Calculations on a P_In center in wolframite-type VInO₄ (P2/c, #13) (sublattice concentration 1/4) with PBEsol yield a substitutional energy of -0.55 eV.
With PBEsol+SOC, we obtain for Sb substituting for Mg in Mg2CdS2Se (Cmc21) (1 in 12) a net spin magnetisation per cell of 0.989 Bohr magnetons, a maximum local spin moment of 0.268 Bohr magnetons and a maximum absolute m_orb over all atomic sites of 0.037 Bohr magnetons.
Calculations on the (100) surface of RbMnSe2 (I-4m2) (5.9 Å film) with PBEsol yield a surface energy of 0.46 J m-2.
Calculations on Au9In3BiSb2 (R3) with SevenNet-l3i5 (machine-learned potential) yield a highest zone-center phonon frequency of the computed cell of 137.2 cm^-1.
With PBEsol, we obtain for SnNi₂Pu₂(100) (P4/mbm, #127) (3.5 Å thick film) (remark: not the ground state) a surface energy of 1.48 J m-2.
Calculations on the (010) surface of Bi2SSe2 (Pnma) (6.1 Å film) with HSE12 yield an ionization potential of 5.63 eV.
Calculations on the (110) surface of Ba5AuAg4 (P4/mmm) (5.6 Å film) with r²SCAN+rVV10 (remark: doubtful) yield a mean density of states in a window of roughly ±0.2 eV centred on E_F of 0.858 states/eV per atom.
Calculations on Ga₄Ir₅Ru(101) (P4/mmm, #123) (11.2 Å thick film) with r2SCAN yield a work function φ of 4.54 eV.
With PBEsol, we obtain for BiAu₄Na₂Rb₆Sb₃ (Cm, #8) a direction-averaged hole mass m_h (harmonic mean) of 1.225 m₀ and a mixing energy relative to Rb₃NaAu₂Sb₂ and Rb₃NaAu₂Bi₂ in the Pm structure of 1.650 meV atom⁻¹.
Calculations on Ba4Ag4ZnCoO4Se4 (Cmmm) with PBEsol (remark: doubtful: the cell and its end members may not have kept one structure) yield a mixing energy relative to Ba₂Ag₂CoO₂Se₂ and Ba₂Ag₂ZnO₂Se₂ in the I4/mmm structure of 12.11 meV atom⁻¹.
With HSE06, we obtain for Bi₂Se₃(100) (P2₁/m, #11) (21.7 Å thick film) an average nearest-neighbor distance of 2.796 Å, a distance between the top and bottom atomic planes of the slab of 21.17 Å and a minimum distance between any two atoms of 2.701 Å.
Calculations on Br substituting for Se (6-fold site) in As8Se3 (R-3m) (1 in 12) with rev-vdW-DF2 yield a substitutional energy of 0.12 eV.
Calculations on Mg₂SrP₂O₈(10-11) (P-3, #147) (11.8 Å thick film) with PBEsol yield an electron affinity χ of 2.12 eV.
Calculations on an Ag_Pd center in PdRu₃Sc₄ (P4/mmm, #123) (sublattice concentration 1/4) with PBEsol yield a mean density of states in a window of roughly ±0.4 eV centred on E_F of 0.539 states/eV per atom.
With HSE06, we obtain for ordered Cs₁.₅K₀.₅In₃ (I-4m2, #119) a calculated band gap of 0.36 eV.
With optB88-vdW, we obtain for rock-salt HfC (Fm-3m) a mean density of states in a window of roughly ±0.4 eV centred on E_F of 0.132 states/eV per atom.
With HSE06, we obtain for AlZn₃(110) (P4/mmm, #123) (5.9 Å thick film) a work function φ of 4.39 eV.
Calculations on Mg4Bi2N (I4/mmm) with PET-OMat-S (machine-learned potential) yield a lowest optical phonon frequency at Γ (imaginary shown as negative) of 56.75 cm^-1.
Calculations on a Zr_Nb center (3-fold site) in WNb₂HfC₃ (R3m, #160) (sublattice concentration 1/14) with r²SCAN+SOC yield a mean density of states in a window of roughly ±0.4 eV centred on E_F of 0.356 states/eV per atom.
Calculations on ordered AgBr₀.₅Cl₁.₅ (Pm, #6) with HSE06+D3(BJ) (remark: doubtful: it includes the strain energy of another functional's geometry) yield a formation energy from the elements of -0.32 eV per atom.
With r2SCAN, we obtain for FeBeSi (I4mm, #107) a mass density of 5.391 g/cm³, an average nearest-neighbor distance of 2.301 Å and a mean interatomic distance between iron and its 10 nearest neighbouring atoms of 2.341 Å. In experiments on FeBeSi (Γ), the density is 5.13 g/cm³.
With PET-OMAD-S (machine-learned potential), we obtain for Sc₅PSe₄(100) (I4/m, #87) (17.0 Å thick film) a surface energy of 0.95 J m-2.
With PBEsol, we obtain for an Ag_Ni center (site 2 of 4) in Ni₇Fe₅Mn₂ (P4/mmm, #123) (doped with 14.3% silver) a mean density of states in a window of roughly ±0.4 eV centred on E_F of 1.043 states/eV per atom, a spin polarization P close to the Fermi level of -2.97 % and a maximum local spin moment of 2.663 Bohr magnetons.
With HSE06, we obtain for a 2D form of Ge₃S₂I₂ (C2/m, #12) (2L) an electron affinity χ of 3.94 eV.